Computed values

WSi2 (space group I4/mmm), free-standing 1.14 nm thick (110) film, 5 atomic layers, with 5.6 N atoms/nm² adsorbed in an ordered layer on the top face; r2SCAN meta-GGA; geometry-optimised interlayer separation (layers 1 and 2 from the top) 2.331 angstrom; geometry-optimised interlayer separation (layers 2 and 3 from the top) 2.271 angstrom; geometry-optimised interlayer separation (layers 3 and 4 from the top) 2.278 angstrom
IrSi (space group Pnma), free-standing 1.88 nm thick (001) film, 24 atomic layers, both faces Si-terminated and cut 0.89 Å above the next Ir layer; r2SCAN meta-GGA; geometry-optimised interlayer separation (layers 1 and 2 from the top) 0.787 angstrom; geometry-optimised interlayer separation (layers 2 and 3 from the top) 0.441 angstrom; geometry-optimised interlayer separation (layers 3 and 4 from the top) 0.948 angstrom